DFT results

compound; symmetry; functional; result
CaScTaPt2; I-4m2; PET-MAD-S 1.6 (machine-learned potential); "shear modulus (VRH average) 39.89 GPa; Young's modulus E in the Hill approximation 106.5 GPa; single-crystal elastic constant C11 178.2 GPa; single-crystal elastic constant C12 74.73 GPa; single-crystal elastic constant C13 85.39 GPa; single-crystal elastic constant C33 129.2 GPa"
Nb2Si; I4/mcm; PET-OMAD-S (machine-learned potential); "shear modulus (VRH average) 65.59 GPa; Young's modulus E in the Hill approximation 172.0 GPa; single-crystal elastic constant C11 232.3 GPa; single-crystal elastic constant C12 125.6 GPa; single-crystal elastic constant C13 120.8 GPa; single-crystal elastic constant C33 179.7 GPa"
LuWO4; Cmmm; PET-OMat-S (machine-learned potential); "shear modulus (VRH average) 80.88 GPa; Young's modulus E in the Hill approximation 212.1 GPa; ν (Hill average) 0.311; polycrystalline longitudinal elastic wave velocity vl 5.718 km/s; S-wave velocity of the polycrystalline material 2.994 km/s; θD^el 424.4 K"
CaPd3Ge; P4mm; PET-OMat-S (machine-learned potential); "shear modulus (VRH average) 32.39 GPa; Young's modulus E in the Hill approximation 87.04 GPa; single-crystal elastic constant C11 123.3 GPa; single-crystal elastic constant C12 58.67 GPa; single-crystal elastic constant C13 83.51 GPa; single-crystal elastic constant C33 158.5 GPa"
V5Si; R-3m; SevenNet-0 (machine-learned potential); "shear modulus (VRH average) 43.97 GPa; Young's modulus E in the Hill approximation 121.3 GPa; ν (Hill average) 0.379; polycrystalline longitudinal elastic wave velocity vl 6.205 km/s; S-wave velocity of the polycrystalline material 2.736 km/s; θD^el 387.9 K"
SrMgIn2Zn2; P-3m1; PET-OMAD-S (machine-learned potential); "shear modulus (VRH average) 16.24 GPa; Young's modulus E in the Hill approximation 43.19 GPa; single-crystal elastic constant C11 81.41 GPa; single-crystal elastic constant C12 45.77 GPa; single-crystal elastic constant C13 20.78 GPa; single-crystal elastic constant C33 58.43 GPa"
Na4InI5; Immm; PET-MAD-S 1.6 (machine-learned potential); "shear modulus (VRH average) 8.65 GPa; Young's modulus E in the Hill approximation 22.23 GPa; ν (Hill average) 0.285; polycrystalline longitudinal elastic wave velocity vl 2.681 km/s; S-wave velocity of the polycrystalline material 1.469 km/s; θD^el 149.3 K"
Cd2ZnS2Te; Imm2; GGA-PBEsol; "shear modulus (VRH average) 19.43 GPa; Young's modulus E in the Hill approximation 52.37 GPa; ν (Hill average) 0.347; polycrystalline longitudinal elastic wave velocity vl 3.996 km/s; S-wave velocity of the polycrystalline material 1.933 km/s"
Al5PSb4; R3m; PET-OMat-S (machine-learned potential); "shear modulus (VRH average) 29.35 GPa; Young's modulus E in the Hill approximation 74.30 GPa; single-crystal elastic constant C11 95.62 GPa; single-crystal elastic constant C12 33.80 GPa; single-crystal elastic constant C13 27.27 GPa; single-crystal elastic constant C33 107.9 GPa"
ordered Ta0.75Nb0.25SbO; P1; MACE-MPA-0 (machine-learned potential); "shear modulus (VRH average) 28.14 GPa; Young's modulus E in the Hill approximation 75.71 GPa; ν (Hill average) 0.345; polycrystalline longitudinal elastic wave velocity vl 3.643 km/s; S-wave velocity of the polycrystalline material 1.772 km/s; θD^el 224.8 K"
GaAlNP; R3m; MACE-MPA-0 (machine-learned potential); "shear modulus (VRH average) 42.84 GPa; Young's modulus E in the Hill approximation 110.7 GPa; single-crystal elastic constant C11 144.6 GPa; single-crystal elastic constant C12 58.53 GPa; single-crystal elastic constant C13 49.76 GPa; single-crystal elastic constant C33 195.0 GPa"
In5Ga2P5As2; R3m; PET-MAD-S 1.6 (machine-learned potential); "shear modulus (VRH average) 32.42 GPa; Young's modulus E in the Hill approximation 83.27 GPa; single-crystal elastic constant C11 112.2 GPa; single-crystal elastic constant C12 42.82 GPa; single-crystal elastic constant C13 34.92 GPa; single-crystal elastic constant C33 129.1 GPa"
insizwaite (platinum dibismuthide); -; PET-OMAD-S (machine-learned potential); "shear modulus (VRH average) 27.36 GPa; Young's modulus E in the Hill approximation 74.36 GPa; single-crystal elastic constant C11 125.4 GPa; single-crystal elastic constant C12 69.11 GPa; single-crystal elastic constant C44 26.84 GPa; ν (Hill average) 0.359"
magnesium metavanadate; C2/m; GGA-PBEsol; "shear modulus (VRH average) 27.10 GPa; Young's modulus E in the Hill approximation 65.92 GPa; ν (Hill average) 0.216; polycrystalline longitudinal elastic wave velocity vl 4.902 km/s; S-wave velocity of the polycrystalline material 2.949 km/s"
TlSrSCl; R3m; PET-OMat-S (machine-learned potential); "shear modulus (VRH average) 8.07 GPa; Young's modulus E in the Hill approximation 20.45 GPa; single-crystal elastic constant C11 41.36 GPa; single-crystal elastic constant C12 12.66 GPa; single-crystal elastic constant C13 7.50 GPa; single-crystal elastic constant C33 14.04 GPa"
CsRbAs2F8; C2; SevenNet-l3i5+D3(BJ) (machine-learned potential); "shear modulus (VRH average) 5.48 GPa; Young's modulus E in the Hill approximation 14.58 GPa; highest Γ-point phonon frequency of the simulation cell 585.7 cm-1; E_mix (ref. CsAsF4 and RbAsF4, both C2) 0.212 meV/atom; ν (Hill average) 0.332; polycrystalline longitudinal elastic wave velocity vl 2.470 km/s"
Ga4AlAs5; I-4; PET-OMAD-S (machine-learned potential); "shear modulus (VRH average) 37.08 GPa; Young's modulus E in the Hill approximation 93.30 GPa; ν (Hill average) 0.258; empirically estimated Vickers hardness 5.599 GPa; polycrystalline longitudinal elastic wave velocity vl 4.788 km/s; S-wave velocity of the polycrystalline material 2.733 km/s"
ordered Cd0.75Zn0.25Se0.625Te0.375; P3m1; Stillinger-Weber (force field); "shear modulus (VRH average) 24.86 GPa; Young's modulus E in the Hill approximation 64.15 GPa; single-crystal elastic constant C11 85.24 GPa; single-crystal elastic constant C12 34.74 GPa; single-crystal elastic constant C13 31.93 GPa; single-crystal elastic constant C33 90.91 GPa"
SnPbTe2; P4/mmm; GGA-PBEsol; "shear modulus (VRH average) 29.05 GPa; Young's modulus E in the Hill approximation 72.18 GPa; highest Γ-point phonon frequency of the simulation cell 91.38 cm-1; E_mix (ref. PbTe and SnTe, both Fm-3m) 6.881 meV/atom; ν (Hill average) 0.242; polycrystalline longitudinal elastic wave velocity vl 3.378 km/s"
ordered Mg0.25Hg0.75Te0.25Se0.75; Cm; GGA-PBEsol; "shear modulus (VRH average) 13.71 GPa; Young's modulus E in the Hill approximation 37.43 GPa; ν (Hill average) 0.365; polycrystalline longitudinal elastic wave velocity vl 3.048 km/s; S-wave velocity of the polycrystalline material 1.403 km/s; θD^el 152.3 K"
Cu3ScIn2O6; C2/m; PET-OMAD-S (machine-learned potential); "shear modulus (VRH average) 40.77 GPa; Young's modulus E in the Hill approximation 111.2 GPa; highest Γ-point phonon frequency of the simulation cell 661.9 cm-1; ν (Hill average) 0.364; polycrystalline longitudinal elastic wave velocity vl 5.715 km/s; S-wave velocity of the polycrystalline material 2.644 km/s"
Y2Sc2AlN5; R-3m; PET-OMat-S (machine-learned potential); "shear modulus (VRH average) 109.5 GPa; Young's modulus E in the Hill approximation 272.2 GPa; single-crystal elastic constant C11 327.7 GPa; single-crystal elastic constant C12 115.6 GPa; single-crystal elastic constant C13 81.08 GPa; single-crystal elastic constant C33 379.3 GPa"
Cu4SSeTe2; P3m1; MACE-MPA-0 (machine-learned potential); "shear modulus (VRH average) 11.90 GPa; Young's modulus E in the Hill approximation 33.31 GPa; single-crystal elastic constant C11 66.33 GPa; single-crystal elastic constant C12 47.57 GPa; single-crystal elastic constant C13 47.10 GPa; single-crystal elastic constant C33 83.91 GPa"
stannite Cu2HgSiTe4; -; GGA-PBEsol; "shear modulus (VRH average) 22.49 GPa; Young's modulus E in the Hill approximation 59.54 GPa; single-crystal elastic constant C11 75.94 GPa; single-crystal elastic constant C12 46.22 GPa; single-crystal elastic constant C13 47.35 GPa; single-crystal elastic constant C33 72.62 GPa"